Calculated properties

compound & space group & method & result \\
\hline
Pt$_4$HfScGe$_2$ & Amm2, orthorhombic & DFT (r2SCAN) & N(E$_F$) including spin-orbit coupling 0.28 per eV per atom \\
AuNiV$_2$ & P4/mmm, tetragonal & DFT (r2SCAN) & N(E$_F$) including spin-orbit coupling 0.96 per eV per atom \\
Pd7GaP2Te2 & I4/mmm & DFT (r2SCAN) & N(E$_F$) including spin-orbit coupling 0.26 per eV per atom \\
Cu$_2$Pt$_3$Ti & Cmmm, orthorhombic & DFT (r2SCAN) & N(E$_F$) including spin-orbit coupling 0.38 per eV per atom; E$_{coh}$ (SOC) 5.25 eV per atom \\
Ni$_6$FeW$_2$ & C2/m, monoclinic & DFT (r2SCAN) & N(E$_F$) including spin-orbit coupling 0.86 per eV per atom; E$_{coh}$ (SOC) 5.18 eV per atom \\
MgZr6Bi2 & P-62m & DFT (r2SCAN) & N(E$_F$) including spin-orbit coupling 0.60 per eV per atom \\
Ti$_5$Si$_2$Sb & I4/mcm, tetragonal & DFT (r2SCAN) & N(E$_F$) including spin-orbit coupling 0.84 per eV per atom \\
Nb$_2$HfGe & Cmcm, orthorhombic & DFT (r2SCAN) & N(E$_F$) including spin-orbit coupling 0.55 per eV per atom \\
Al$_5$PtIrLa & Imm2, orthorhombic & DFT (r2SCAN) & N(E$_F$) including spin-orbit coupling 0.32 per eV per atom; E$_{coh}$ (SOC) 5.08 eV per atom \\
Sn$_2$Sc$_5$ & C2/c, monoclinic & DFT (r2SCAN) & N(E$_F$) including spin-orbit coupling 0.82 per eV per atom \\
PbCuSm & P6$_3$/mmc, hexagonal & DFT (r2SCAN) & N(E$_F$) including spin-orbit coupling 0.29 per eV per atom \\
Au$_2$Pt$_5$Zr & Fmmm, orthorhombic & DFT (r2SCAN) & N(E$_F$) including spin-orbit coupling 0.42 per eV per atom \\
AuLaSi$_3$ & I4mm, tetragonal & DFT (r2SCAN) & N(E$_F$) including spin-orbit coupling 0.29 per eV per atom \\
BiPd$_5$Mg$_4$ & P4/mmm, tetragonal & DFT (r2SCAN) & N(E$_F$) including spin-orbit coupling 0.36 per eV per atom \\
CuIr$_2$Fe & C2/m, monoclinic & DFT (r2SCAN) & N(E$_F$) including spin-orbit coupling 0.69 per eV per atom; E$_{coh}$ (SOC) 5.36 eV per atom \\
La2Ni4Sn3Ge & P-4m2 & DFT (r2SCAN) & N(E$_F$) including spin-orbit coupling 0.65 per eV per atom \\
BiPdF6 & Fm-3m & DFT (r2SCAN) & N(E$_F$) including spin-orbit coupling 0.21 per eV per atom \\
Sn$_2$W$_3$V$_3$ & R32, rhombohedral & DFT (r2SCAN) & N(E$_F$) including spin-orbit coupling 0.45 per eV per atom \\
SnMn$_3$Ge$_2$ & P6/mmm, hexagonal & DFT (r2SCAN) & N(E$_F$) including spin-orbit coupling 0.44 per eV per atom \\
Cu$_2$USi$_2$ & I4/mmm, tetragonal & DFT (r2SCAN) & N(E$_F$) including spin-orbit coupling 0.52 per eV per atom \\
SnGaHf$_4$N$_2$ & P$\bar{6}$m2, hexagonal & DFT (r2SCAN) & N(E$_F$) including spin-orbit coupling 0.36 per eV per atom \\
Pt$_6$ZrSc & P4/mmm, tetragonal & DFT (r2SCAN) & N(E$_F$) including spin-orbit coupling 0.45 per eV per atom; E$_{coh}$ (SOC) 6.16 eV per atom \\
CaMg4Au2 & P42/mnm & DFT (r2SCAN) & N(E$_F$) including spin-orbit coupling 0.39 per eV per atom \\
RuMnTaSi & F$\bar{4}$3m, cubic & DFT (r2SCAN) & N(E$_F$) including spin-orbit coupling 0.014 per eV per atom; E$_{coh}$ (SOC) 5.85 eV per atom \\
CuIr$_2$Nb & I4/mmm, tetragonal & DFT (r2SCAN) & N(E$_F$) including spin-orbit coupling 0.54 per eV per atom; E$_{coh}$ (SOC) 6.18 eV per atom \\
Sn$_2$Zn$_3$Ir$_2$ & P6$_3$/mmc, hexagonal & DFT (r2SCAN) & N(E$_F$) including spin-orbit coupling 0.41 per eV per atom \\
UB$_2$ & P6/mmm, hexagonal & DFT (r2SCAN) & N(E$_F$) including spin-orbit coupling 0.96 per eV per atom \\
SnCu$_2$La$_2$Ge & P$\bar{6}$m2, hexagonal & DFT (r2SCAN) & N(E$_F$) including spin-orbit coupling 0.25 per eV per atom \\
BiIn$_2$P & I$\bar{4}$2d, tetragonal & r²SCAN+rVV10 & N(E$_F$) including spin-orbit coupling 0.001 per eV per atom \\
ZnNiSb$_2$ & P$\bar{3}$m1, trigonal & DFT (r2SCAN) & N(E$_F$) including spin-orbit coupling 0.38 per eV per atom \\
V2W2Mo3 & C2/m & DFT (r2SCAN) & N(E$_F$) including spin-orbit coupling 0.49 per eV per atom \\
Ir$_3$Bi$_7$O$_{18}$ & Cm, monoclinic & DFT (r2SCAN) & N(E$_F$) including spin-orbit coupling 0.22 per eV per atom \\